{"formula": "K3MoF6", "sg": "Ia-3", "xc": "DFT (r2SCAN)", "shear elastic modulus [GPa]": 11, "Young's modulus [GPa]": 30}
{"formula": "Cd₂Al₂C", "sg": "R3̄m", "xc": "DFT (r2SCAN)", "density ρ [g/cm^3]": 6.17, "E_hull (compound itself excluded from the hull) [meV/atom]": 108, "atomisation energy per atom [eV atom⁻¹]": 3.39, "total density of states (TDOS) at EF [per eV per atom]": 0.31}
{"formula": "Ba3AlAs3", "sg": "Cmce", "xc": "r2SCAN+rVV10", "ionisation energy of a hydrogen-like donor [meV]": 34.0, "effective Bohr radius of a hydrogenic donor [Å]": 11.2, "static dielectric constant for point-charge screening": 19.0}
{"formula": "CsSbSe₂", "sg": "C2/c", "xc": "DFT (r2SCAN)", "shear elastic modulus [GPa]": 4, "Young's modulus [GPa]": 10}
{"formula": "CdBe2Se3", "sg": "Cmc21", "case": "(100) surface", "xc": "DFT (r2SCAN)", "E_surf [J m-2]": 0.4}
{"formula": "K₃Li₆BaMn₂O₈", "sg": "C2/c", "xc": "r2SCAN+U", "K0 [GPa]": 56}
{"formula": "Li₂MgNi₂CuAs₃", "sg": "Amm2", "xc": "DFT (r2SCAN)", "volume per atom [Å3/atom]": 14}
{"formula": "Zr₄TaC₅", "sg": "I4/m", "xc": "DFT (r2SCAN)", "shear elastic modulus [GPa]": 192, "Young's modulus [GPa]": 460}
{"formula": "NiMo2O7", "sg": "P21", "xc": "r2SCAN+U", "volume per atom [Å3/atom]": 17}
{"formula": "Na₄P₂Se₆", "sg": "C2/m", "xc": "hybrid DFT (HSE06)", "calculated minimum vertical gap between the valence and conduction bands [eV]": 3.03, "calculated electronic band gap Eg with SOC included [eV]": 2.73}
{"formula": "Y₅Bi₂InS₁₂", "sg": "C2/c", "xc": "hybrid DFT (HSE06)", "volume per atom [Å3/atom]": 26}
{"formula": "AgNiVO₄", "sg": "R3̄", "xc": "hybrid DFT (HSE06)", "calculated bandgap energy [eV]": 3.7}
{"formula": "Sr3Cu2Al2O5Se2", "sg": "I4/mmm", "xc": "DFT (r2SCAN)", "net spin moment [Bohr magnetons per atom]": 0.0}
{"formula": "Na₂NbSbO₆", "sg": "P2₁/c", "xc": "DFT (r2SCAN)", "net spin moment [Bohr magnetons per atom]": 0.0}
{"formula": "silver antimonate (AgSbO₃)", "sg": "Pn3̄", "xc": "DFT (r2SCAN)", "net spin moment [Bohr magnetons per atom]": 0.0}
{"formula": "Fe9Si12B3O40NH8", "sg": "P1", "xc": "r2SCAN+U+rVV10", "shear elastic modulus [GPa]": 17, "Young's modulus [GPa]": 45}